- Si<sub>3</sub>N<sub>4</sub> (amorphous, surface NH<sub>2</sub>: 4.3 nm⁻², surface NH: 4.3 nm⁻²), etch step (*N)2SiF2 + HF(g) + NH3(g) → (*N)SiF3 + *NH + NH3(g) (HF breaking the Si-N back bond, with NH3 as the proton's relay; once the site has reacted with 1 HF), Si site, starting coordination 2 F (1.59, 1.60 Å) + 2 N (1.71, 1.73 Å), rupture of the 1.71 Å bond, lateral cell area 1.16 nm²: HSE06-D3(BJ)//r²SCAN+rVV10 (remark: not checked against measurements; one patch of a glass that a learned potential made; one site of one small amorphous model; the surface is metastable, as it has a lower form) combined adsorption energy E<sub>ads</sub> of both molecules in the pre-reaction complex (negative if favourable) -1.23 eV, ΔE on going from isolated reactants to isolated products at the preferred site among those tested -1.39 eV
- a-SiO<sub>2</sub> (4.1 OH/nm²), etch step (*O)SiF3 + HF(g) + MeOH(g) → *OH + CH3OH(g) + SiF4(g) (HF breaking the last Si-O back bond, with MeOH as the proton's relay; once the site has reacted with 2 HF), at the Si atom initially coordinated to three F at 1.56, 1.57 and 1.57 Å and one O at 1.60 Å, breaking the 1.60 Å bond, 1.45 nm² supercell: RPBE//r²SCAN+rVV10 (remark: not checked against measurements; one patch of a glass that a learned potential made; one site of one small amorphous model; the surface is metastable, as it has a lower form) combined adsorption energy E<sub>ads</sub> of both molecules in the pre-reaction complex (negative if favourable) -0.40 eV, energy of the separated products relative to the separated reactants -0.26 eV, ΔE on going from isolated reactants to isolated products at the preferred site among those tested -0.49 eV, E(adsorbed products) − E(separated reactants) -0.02 eV